formula & space group & system & theory & result \\
\hline
double perovskite yttrium nickel manganite & - & - & r2SCAN+U and HSE06 & electronic permittivity 5.29; ionic permittivity 11.4; refractive index 2.30; birefringence 0.055; reflectance below the gap 0.155; electronic polarisability 15.2 Å³ per formula unit \\
Ca3BN3 & P63/m & at 600 K & r²SCAN & lattice thermal conductivity (a) 3.8 W/(m K); lattice thermal conductivity (b) 3.8 W/(m K); lattice thermal conductivity (c) 4.9 W/(m K) \\
CaAl2Te4 & P4/nbm & - & r2SCAN with spin–orbit coupling & undoped Seebeck coefficient with scattering by density of states (900 K) -835 μV/K \\
InGa3Se4 & P63mc & - & r2SCAN+rVV10 & highest phonon frequency 303 cm-1; mean phonon frequency 154 cm-1; Debye temperature of the mean phonon frequency 295 K; widest phonon gap 19 cm-1; zero point energy 28.6 meV/atom; isochoric specific heat at 298 K 0.295 J/(g K) \\